{"compound": "V_GaH_3 complex near the Al2O3/GaN(0001) interface", "system": "0.8 Å into the GaN from interface 1, the Ga face, (0001), of GaN against Al2O3", "method": "HSE06", "remark": "one site in one model; the defect moves or rebonds away from this site; includes a wider rearrangement of the stack; an unsure charge correction; its depth differs with its charge; not checked against measurements", "binding energy (positive if bound) relative to 3 separate atoms of interstitial H 5.1 Å into the GaN (Fermi level at the VBM of GaN) [eV]": 2.83}